Calculated properties

[SCAN+rVV10] MoCoGa [F-43m], substitutional vanadium impurity at the Mo site, 1 in 8 (remark: doubtful: it includes the strain energy of another functional's geometry): substitution energy E_sub = -0.2 eV
[DFT (PBEsol)] Ta5Mo3 [C2/m], substitutional Nb impurity at the Ta site (Nb_Ta) (site 3 of 3), 1 in 15: substitution energy E_sub = 0.1 eV
[rev-vdW-DF2] Pt7Cu [Fm-3m], substitutional Cd impurity at the Cu site (Cd_Cu), 1 in 4 (remark: doubtful: it includes the strain energy of another functional's geometry): substitution energy E_sub = -0.3 eV
[r2SCAN+rVV10] MgHgSn2P4 [I-4], substitutional Ge impurity at the P site (Ge_P), 1 in 16: substitution energy E_sub = 1.4 eV
[PET-MAD-S 1.6+D3(BJ) (machine-learned potential)] BaNiO3 [P63mc], substitutional Rb impurity at the Ba site (Rb_Ba), 1 in 6 (remark: doubtful): substitution energy E_sub = 4.3 eV
[r2SCAN meta-GGA] Pd3Cu7 [P-1], Ag substituting for Pd (next to 12 Cu), 1 in 9: substitution energy E_sub = 0.7 eV
[HSE06 hybrid DFT] Ba2AgAuSb2 [P-6m2], substitutional Si impurity at the Sb site (Si_Sb) (next to 3 Ag), 1 in 8: substitution energy E_sub = 2.0 eV
[MACE-MPA-0 (machine-learned potential)] InGaAl2N4 [I-42m], substitutional Mg impurity at the Al site (Mg_Al), 1 in 8: substitution energy E_sub = 2.1 eV
[HSE06 hybrid DFT] La2Cu2O5 [Pbam], substitutional Lu impurity at the La site (Lu_La), 1 in 8: substitution energy E_sub = 0.3 eV
[PET-OMat-S (machine-learned potential)] ordered Sn0.25Ge0.375Si0.375 [Amm2], substitutional Pb impurity at the Sn site (Pb_Sn), 1 in 8: substitution energy E_sub = 0.7 eV
[HSE06 hybrid DFT] Au4Cu [I4/mmm], substitutional Pt impurity at the Au site (Pt_Au) (next to 8 Au and 4 Cu), 1 in 20 (remark: doubtful: it includes the strain energy of another functional's geometry): substitution energy E_sub = -0.2 eV
[rVV10] Mo3ReS4Se4 [P3m1], substitutional Te impurity at the Se site (Te_Se) (site 3 of 4), 1 in 12: substitution energy E_sub = 0.8 eV
[r2SCAN meta-GGA] tetragonal PtS, substitutional P impurity at the S site (P_S), under +1.5% of biaxial strain in the (001) plane, 1 in 16 (remark: doubtful: it includes the strain energy of another functional's geometry): substitution energy E_sub = 0.6 eV
[DFT (PBEsol)] Ru2CoAl3 [P-3m1], Ni substituting for Ru, 1 in 12: substitution energy E_sub = -0.4 eV
[MACE-MPA-0 (machine-learned potential)] MgCd6Te7 [Cm], Ga substituting for Cd (site 3 of 3), 1 in 12: substitution energy E_sub = 0.8 eV
[BEEF-vdW] V3Co2Ga2 [R-3m], substitutional Ta impurity at the vanadium site (Ta_V) (next to 4 Co, 6 Ga and 4 V), 1 in 12 (remark: doubtful: it includes the strain energy of another functional's geometry): substitution energy E_sub = 0.8 eV
[DFT-LDA] CuZnGaSe3 [Cm], substitutional In impurity at the Zn site (In_Zn), 1 in 6 (remark: doubtful: it includes the strain energy of another functional's geometry): substitution energy E_sub = 1.2 eV
[SCAN] MgHg2ZnTe4 [P3m1], substitutional Au impurity at the Zn site (Au_Zn), 1 in 4 (remark: doubtful: it includes the strain energy of another functional's geometry): substitution energy E_sub = 1.0 eV
[DFT (PBEsol)] M-type LuTaO4 [C2/c], Te substituting for Ta, 1 in 4: substitution energy E_sub = 7.5 eV
[DFT (PBEsol)] Rb2NaScBr6 [I4/m], substitutional Te impurity at the Br site (Te_Br) (2-fold site), 1 in 30: substitution energy E_sub = 3.1 eV
[AM05] ScBiS3 [P21/m], substitutional P impurity at the S site (P_S) (next to 3 Bi), 1 in 24 (remark: doubtful: it includes the strain energy of another functional's geometry): substitution energy E_sub = 2.1 eV
[r2SCAN meta-GGA] L12 TiRh3, substitutional Al impurity at the Ti site (Al_Ti), 1 in 8: substitution energy E_sub = 0.7 eV
[DFT (PBEsol)] Hg2As3Br [C2/c], substitutional Al impurity at the Hg site (Al_Hg), 1 in 12: substitution energy E_sub = -0.5 eV
[MACE-MPA-0 (machine-learned potential)] Ti5Ge3 [P63/mcm], substitutional Co impurity at the Ge site (Co_Ge), 1 in 12: substitution energy E_sub = 1.4 eV
[SevenNet-l3i5 (machine-learned potential)] Ni3In [P63/mmc], substitutional Fe impurity at the Ni site (Fe_Ni), 1 in 18: substitution energy E_sub = 0.3 eV
[PET-MAD-S 1.6 (machine-learned potential)] Ti2WNi [Fm-3m], substitutional Hf impurity at the Ti site (Hf_Ti), 1 in 16: substitution energy E_sub = 0.2 eV
[HSE06 hybrid DFT] K2HfTeO6 [Fm-3m], Nb substituting for Hf, 1 in 4 (remark: doubtful: it includes the strain energy of another functional's geometry): substitution energy E_sub = 4.0 eV
[HSE06 hybrid DFT] stannite Cu2HgSnSe4 [I-42m], substitutional Ag impurity at the Cu site (Ag_Cu), 1 in 8 (remark: doubtful: it includes the strain energy of another functional's geometry): substitution energy E_sub = 0.3 eV
[HSE06 hybrid DFT] Ba2MgAl2As4 [P-1], Na substituting for Mg, 1 in 4 (remark: doubtful: it includes the strain energy of another functional's geometry): substitution energy E_sub = 1.0 eV
[r2SCAN meta-GGA] BaFe2B2O7 [R32], substitutional S impurity at the O site (S_O) (2-fold site), 1 in 28 (remark: not the ground state): substitution energy E_sub = 1.9 eV
[HSE06 hybrid DFT] YB2C2 [I4/mcm], substitutional Sr impurity at the Y site (Sr_Y), 1 in 8 (remark: doubtful): substitution energy E_sub = 1.1 eV
[PET-OMat-S+D3(BJ) (machine-learned potential)] Ga7PAs5Sb [P1], Pb substituting for Ga (site 3 of 7), 1 in 14: substitution energy E_sub = 1.5 eV